Simulation summary

[r2SCAN+rVV10] KDySe4 (space group P4/nbm): density = 5.45 g/cm³, energy above competing phases = 1 meV/atom
[r2SCAN+rVV10] SiS2 (silicon(IV) sulfide) (space group #14): density = 2.23 g/cm³, energy above competing phases = -460 meV/atom, cohesive energy = 4.41 eV/atom [measured: SiS2 (Ibam): density = 2020 kg/m³, or 2.02 g/cm³ (298 K), cohesive energy = 4.21 eV per atom (heats of formation)]
[vdW-DF-cx] Rb3Ga2As2 (space group R-3m): density = 3.42 g/cm³, energy above competing phases = 196 meV/atom, states at Fermi level = 0.40 per eV per atom
[r²SCAN] Sr2Al2Si3 (space group C2/m): density = 3.03 g/cm³, energy above competing phases = 50 meV/atom, cohesive energy = 3.91 eV/atom, states at Fermi level = 0.36 per eV per atom
[revTPSS] FeMgGe (space group #129): density = 5.47 g/cm³, states at Fermi level = 0.43 per eV per atom
[GGA-PBEsol] In5Co2Zr4 (space group #10): density = 8.11 g/cm³, energy above competing phases = -22 meV/atom, states at Fermi level = 0.51 per eV per atom
[r2SCAN+U] SnHfO4 (space group #65): density = 8.09 g/cm³, energy above competing phases = 26 meV/atom
[r²SCAN] Sr2RhO4 (space group I4/mmm): density = 5.93 g/cm³, energy above competing phases = 13 meV/atom, states at Fermi level = 0.30 per eV per atom
[r²SCAN] Zr4BN3 (space group #221): density = 6.87 g/cm³, energy above competing phases = 21 meV/atom, cohesive energy = 7.08 eV/atom, states at Fermi level = 0.30 per eV per atom
[r²SCAN] BaSrO2 (space group R-3m): density = 5.57 g/cm³, energy above competing phases = 23 meV/atom, cohesive energy = 5.22 eV/atom
[r2SCAN+rVV10] walstromite (Ca2BaSi3O9): density = 3.76 g/cm³, energy above competing phases = -18 meV/atom, cohesive energy = 6.44 eV/atom [measured: density = 3.67 g/cm³ (walstromite, natural, specific gravity)]
[r2SCAN+rVV10] Bi3Ba (space group #221): density = 9.49 g/cm³, energy above competing phases = 48 meV/atom, cohesive energy = 3.01 eV/atom, states at Fermi level = 0.51 per eV per atom
[r²SCAN] ordered PtIn0.5Ga0.5 (space group #59): density = 12.99 g/cm³, energy above competing phases = -16 meV/atom, cohesive energy = 4.83 eV/atom, states at Fermi level = 0.27 per eV per atom
[r²SCAN] NiMn3P2 (space group #26): density = 6.24 g/cm³, energy above competing phases = -11 meV/atom, cohesive energy = 4.13 eV/atom, states at Fermi level = 0.16 per eV per atom
[r²SCAN] delafossite AgAlO2 (space group R-3m): density = 6.30 g/cm³, energy above competing phases = -59 meV/atom, cohesive energy = 5.21 eV/atom
[r²SCAN] Os7Tm4Ge6 (space group #229): density = 14.36 g/cm³, energy above competing phases = 7 meV/atom, states at Fermi level = 0.89 per eV per atom
[r²SCAN] Rh5Mg6 (space group #71): density = 6.24 g/cm³, energy above competing phases = 48 meV/atom, cohesive energy = 3.82 eV/atom, states at Fermi level = 0.46 per eV per atom
[r²SCAN] In2SbTe (space group #123): density = 6.85 g/cm³, energy above competing phases = 114 meV/atom, states at Fermi level = 0.32 per eV per atom
[r²SCAN] MoBa2O4 (space group #139): density = 6.57 g/cm³, energy above competing phases = -9 meV/atom, cohesive energy = 5.71 eV/atom, states at Fermi level = 0.19 per eV per atom
[r2SCAN+rVV10] Sc2AsSe (space group #194): density = 4.96 g/cm³, energy above competing phases = -11 meV/atom, cohesive energy = 5.34 eV/atom, states at Fermi level = 0.52 per eV per atom
[r²SCAN] TiTaMo (space group P4/nmm): density = 10.67 g/cm³, energy above competing phases = 37 meV/atom, cohesive energy = 6.19 eV/atom, states at Fermi level = 1.01 per eV per atom
[r²SCAN] Gd2CaO4 (space group #227): density = 6.03 g/cm³, energy above competing phases = 78 meV/atom, cohesive energy = 6.57 eV/atom
[r2SCAN+rVV10] NbZrO4 (space group #12): density = 5.85 g/cm³, energy above competing phases = 67 meV/atom, cohesive energy = 7.28 eV/atom
[r²SCAN] γ-titanium monoaluminide (space group #123): density = 3.86 g/cm³, energy above competing phases = -21 meV/atom, cohesive energy = 4.58 eV/atom, states at Fermi level = 0.75 per eV per atom [measured: TiAl (L1_0, P4/mmm): cohesive energy = 4.51 eV per atom; TiAl (γ, P4/mmm): density = 3.7 g/cm³]
[r²SCAN] Tm3PbC (space group Pm-3m): density = 10.88 g/cm³, energy above competing phases = -22 meV/atom, states at Fermi level = 0.43 per eV per atom
[r²SCAN] MgNi4Zn8 (space group I4/mmm): density = 7.47 g/cm³, energy above competing phases = 16 meV/atom, cohesive energy = 2.68 eV/atom, states at Fermi level = 0.38 per eV per atom
[r²SCAN] NbO2F (niobium dioxide fluoride) (space group #9): density = 4.03 g/cm³, energy above competing phases = 37 meV/atom, cohesive energy = 6.31 eV/atom [measured: NbO2F (cubic, Pm-3m): density = 4 g/cm³ (298 K)]
[r²SCAN] MnCu2S3 (space group #43): density = 4.23 g/cm³, energy above competing phases = 16 meV/atom, cohesive energy = 3.87 eV/atom, states at Fermi level = 0.46 per eV per atom
[r²SCAN] Au5Ca4Ge3 (space group #187): density = 8.68 g/cm³, energy above competing phases = 32 meV/atom, cohesive energy = 3.84 eV/atom, states at Fermi level = 0.28 per eV per atom
[r2SCAN+rVV10] SrCdBiH (space group P4/nmm): density = 7.17 g/cm³, energy above competing phases = -21 meV/atom, cohesive energy = 2.61 eV/atom
[r²SCAN] W2O4(PO4) (space group P212121): density = 5.71 g/cm³, energy above competing phases = -3 meV/atom, cohesive energy = 6.17 eV/atom, states at Fermi level = 0.22 per eV per atom
[revTPSS] face-centered cubic nickel: density = 9.43 g/cm³, states at Fermi level = 1.40 per eV per atom [measured: density = 8.9 g/cm³ (fibre)]